Calculated properties

| formula | system | method | mean nearest-neighbour distance [Å] | separation of the outermost nuclei along the surface normal [Å] | a [Å] | average distance from the V site to its 6 nearest neighbors [Å] |
|---|---|---|---|---|---|---|
| VSe2 | sheet | PBEsol | 2.463 | 3.166 | 3.268 | 2.463 |